First-principles data

| formula | symmetry | system | method | remark | γ_surf [J/m^2] |
|---|---|---|---|---|---|
| Sc₂O₂S (scandium oxysulfide) | P6₃/mmc, no. 194 | (0001) face | DFT (r2SCAN) | - | 0.98 |
| BeZnSi₂As₄ | I-4, no. 82 | (110) face | DFT (r2SCAN) | - | 0.87 |
| ScRuGe | P-62m, no. 189 | (10-11) face | DFT (r2SCAN) | - | 1.97 |
| Ga2GeTe | I-42d | (211) surface | r²SCAN+rVV10 | - | 0.76 |
| HfO2 | Pca21 | (111) surface | DFT (r2SCAN) | may be polar | 1.65 |
| Ta₈Ru | R-3, no. 148 | (11-23) face | r²SCAN+rVV10 | - | 2.97 |
| Ca₂RhAl₃ | P6₃/mmc, no. 194 | (10-10) face | DFT (r2SCAN) | - | 0.96 |
| Ag₂HgSiTeSe₃ | Cm, no. 8 | (010) face | r²SCAN+rVV10 | - | 0.45 |
| La2WO6 | Pmn21 | (211) surface | DFT (r2SCAN) | perhaps lowered by a distortion | 0.89 |
| Y₂Ge | P-62m, no. 189 | (11-21) face | r²SCAN+rVV10 | - | 1.27 |
| TbMoO₄Cl | C2/m, no. 12 | (110) face | DFT (r2SCAN) | - | 0.50 |
| SiSe₂ (silicon diselenide) | P2₁/c, no. 14 | (100) face | r²SCAN+D4 | - | 0.12 |
| NbGe₂ (niobium digermanide) | P6₂22, no. 180 | (11-21) face | DFT (r2SCAN) | - | 1.49 |
| chalcopyrite MgSnAs₂ | - | (100) face | r²SCAN+rVV10 | - | 0.84 |
| Cu5In | P-62m | (11-20) surface | DFT (r2SCAN) | - | 1.24 |
| Sr₂In₂SnS₇ | P2₁/m, no. 11 | (100) face | r²SCAN+rVV10 | - | 0.61 |
| Cu₂Al₂TeSe₃ | C2, no. 5 | (11-1) face | DFT (r2SCAN) | - | 0.42 |
| TlCuPSe3 | P21/c | (100) surface | r²SCAN+rVV10 | - | 0.22 |
| KU₂P₃O₁₄ | Pbcn, no. 60 | (100) face | DFT (r2SCAN) | perhaps lowered by a distortion | 0.76 |
| V3Zn | Pm-3n | (310) surface | DFT (r2SCAN) | - | 2.34 |
| Ba₃Sn₅ | Cmcm, no. 63 | (110) face | DFT (r2SCAN) | - | 0.48 |
| Cs₂Cd₂S₃ | C2/m, no. 12 | (110) face | r²SCAN+rVV10 | - | 0.39 |
| Fe₃Al₂Si₄ | Cmcm, no. 63 | (011) face, treated as non-magnetic | DFT (r2SCAN) | - | 2.02 |
| Ti₃NbAl₂ | P-3m1, no. 164 | (11-20) face | r²SCAN+rVV10 | - | 2.34 |